First-principles data

Compound  Case  Functional  Remark  E_B(Hf 4f7/2) − E_B(substrate Hf 4f7/2) [eV]  Hf 4f7/2 BE shift from the substrate line (initial-state part only) [eV]  Final-state (screening) contribution to the Hf 4f7/2 binding energy shift from the substrate line [eV]
hydroxylated monoclinic HfO2(-111) surface (2.3 terminal OH/nm², 2.3 bridging OH/nm²)  surface Hf atom (bonded to 6 O, and to O of the adsorbate; 1.9 Å below the adsorbate-free surface's top heavy atom) beside the adsorbed product of the step O-Hf(C5H5)(NMe2)2* + O3 → O-Hf(C5H5)(NMe2)(NMeCH2-OOOH)* (earlier: HfCp(NMe2)3 binds at O-H and loses NMe2 as HNMe2), adsorbate coverage of 0.76 per nm²  r2SCAN ΔSCF on r2SCAN+rVV10 geometries  its lab check passed, but had no case like this; the product may have lower forms; less sure for a transition metal in a compound  0.08  0.04  0.04